Calculated properties

h-ScN [P63/mmc] was studied in RPBE, where its calculated minimum vertical band gap equals 1.225 eV. Experiment gives ScN (rock-salt, Fm-3m) a smallest direct gap of 2.1 eV.
Na3Nb2O9Ta [Cm] was studied in SevenNet-0 (machine-learned potential) (remark: doubtful), where its lowest zone-centre optic mode frequency (negative when imaginary) equals 87.92 1/cm.
Within PET-OMat-S+D3(BJ) (machine-learned potential), trigonal Te ((0001) in-plane biaxial strain of -2.4%, no out-of-plane cell relaxation) is found to have a ΔE vs. the undeformed cell of 8.347 meV per atom and a half-trace of the in-plane stress tensor (compression negative) of -1.810 GPa.
Within PBE+D3, ordered In0.125Ga0.875Se0.5S0.5 [Cm] (uniaxial [010] strain of +2%) is found to have a ΔE vs. the undeformed cell of 2.290 meV per atom and a σ_uniaxial (tensile > 0) of 1.522 GPa.
Within PET-OMat-S (machine-learned potential), Ge3LiO4 [Cmmm] (pressure: 20 GPa) is found to have a cell volume per atom of 10.3 Å^3/atom.
Within r²SCAN+D3(BJ)-ATM, an ultrathin sheet of ordered Zr0.5Ti0.5Te2 (both in-plane lattice constants changed by -1.2%) (remark: without LO-TO splitting) is found to have an ω_max(Γ) of 259 1/cm.
ordered HgS0.5Se0.5 [P-4m2] was studied in AM05, where its cell volume per atom equals 26.7 Å^3/atom.
θ-CuGa2 was studied in DFT (r2SCAN) (remark: doubtful: it includes the strain energy of another functional's geometry), where its formation enthalpy equals 0.04 eV per atom.
Within optB88-vdW, B2NP [P-6m2] is found to have a cell volume per atom of 12.6 Å^3/atom.
ordered Si0.5Ge0.5 [Pmma] was studied in GW (G₀W₀@PBE), where its calculated band gap equals 0.84 eV. When Si0.5Ge0.5 (alloy, amorphous) is measured, the optical gap is 1.43 eV (film, hydrogenated a-Si,Ge:H, about 50 at.% Ge, magnetron sputtered, Tauc plot).
Al2CoRh [P4/mmm] (same cell size and shape as RuRhAl2) was studied in DFT-PBEsol, where its mean nearest-neighbor separation equals 2.573 Å and its mean bond length between the Co site and its 8 nearest neighbours equals 2.573 Å.
Within DFT-PBEsol, KLaPt2Sb2 [Pmm2] is found to have an electronic DOS in a window of about ±0.2 eV centered on the Fermi energy of 0.560 states/eV per atom.
ScAl2B2N5 [R3m] was studied in r²SCANh, where its calculated minimum vertical band gap equals 4.039 eV.
Within LAK, lonsdaleite-type Sn is found to have an electronic DOS in a window of about ±0.2 eV centered on the Fermi energy of 0.024 states/eV per atom.
Within DFT-PBEsol, N3Sc2Y [P4/mmm] ((100) biaxial strain, ε = -0.75%) is found to have a calculated band gap of 0.00 eV.
Within PET-MAD-S 1.6 (machine-learned potential), HfN8Si5 [I-4] (uniaxial [001] strain of -0.8%) is found to have a ΔE vs. the undeformed cell of 0.371 meV per atom and a σ_uniaxial (tensile > 0) of -1.348 GPa.
BaCuO4Sn [I4mm] was studied in DFT-PBEsol (remark: doubtful), where its electronic DOS in a window of about ±0.2 eV centered on the Fermi energy equals 0.144 states/eV per atom.
Within DFT-PBEsol, O5SiW [Pmmm] (pressure: 8 GPa) is found to have a cell volume per atom of 11.2 Å^3/atom.
MnZn [Pm-3m] was studied in DFT-PBE (remark: not the ground state), where its magnetic moment per atom equals 1.41 μB/atom.
Within SevenNet-l3i5 (machine-learned potential), CN5Nb2Zr4 [Pm] ((100) biaxial strain, ε = +1%) is found to have a ΔE vs. the undeformed cell of 2.946 meV per atom and a half-trace of the in-plane stress tensor (compression negative) of 3.862 GPa.
Within GFN1-xTB (tight binding), ordered Zr0.25Ti0.75O2 [Cm] ((100) biaxial strain, ε = +2.4%) (remark: doubtful) is found to have an electron band mass of 3.73 mₑ.
Within RPBE, ordered Ge0.25Si0.75O2 [C2] (uniaxial [010] strain of -0.5%) is found to have a hole eff. mass (directional harmonic avg.) of 2.439 mₑ, a ΔE vs. the undeformed cell of 0.159 meV per atom and a σ_uniaxial (tensile > 0) of -0.244 GPa.
Within DFT-PBE, Na3GdBr6 [R3] (-0.75% uniaxial strain along [0001]) is found to have a strain averaged over the two transverse directions of 0.245 %.
ordered YSc2.5Ga0.5N4 [P4/mmm] was studied in HSE06+D3(BJ)-ATM, where its calculated band gap equals 1.13 eV.